clean (111) surface of copper, inhibitor layer of diethyl disulfide (bound by Et2S2 → 2 C2H5S*), 1.48 nm² surface unit cell; rev-vdW-DF2//r²SCAN+rVV10 (remark: r2SCAN+rVV10 missed its lab check on layers' densities and losses); differential reaction energy per molecule between coverages of 0 and 0.7 nm⁻²: -2.27 eV
bare Ru(0001), tricarbonyl(trimethylenemethane)ruthenium adsorbed on a full inhibitor layer of butyltrihydroxysilane (bound by Si(nBu)(OH)3 → SiC4H11O3* + ½ H2; 5.1 per nm²), less one molecule per cell,, 1.57 nm² cell; r²SCAN+rVV10 (remark: not checked against measurements; the reference layer relaxed to a lower form); molecular ΔE_ads (negative for binding): -0.56 eV